Computed values

1. ordered Ga0.5Al0.5Sb (space group P3m1, no. 156), (11-20) facet, slab thickness = 8.7 Å: DFT-r2SCAN ionization energy 5.12 eV
2. GeO3Pt (space group Cc, no. 9), (010) facet, slab thickness = 17.6 Å: DFT-PBEsol ionization energy 5.83 eV
3. C2SbV (space group R3m, no. 160), two-dimensional crystal, 2 layers thick: DFT-PBE (remark: doubtful) ionization energy 5.66 eV
4. GeO2, film with its surfaces parallel to the (0001) planes, about 10 Å thick, with selenium in place of the outermost oxygen: r2SCAN+D3(BJ) ionization energy 5.58 eV
5. brookite TiO2 (space group Pbca), (010) surface, 9.2 Å film: PBEsol+U ionization energy 7.74 eV; vs measured: TiO2 (anatase, I41/amd): ionisation energy = 7.3 eV (valence band maximum relative to vacuum)
6. BaSnS2 (space group P21/c), (010) surface, 6.0 Å film: DFT-PBE ionization energy 3.87 eV
7. AlIn2PSb2 (space group Cm, no. 8), (010) facet, slab thickness = 4.4 Å: DFT-HSE06 ionization energy 5.53 eV
8. Ge2Sb2Te5 (space group P-1, no. 2), (110) facet, slab thickness = 10.1 Å: DFT-PBE ionization energy 4.63 eV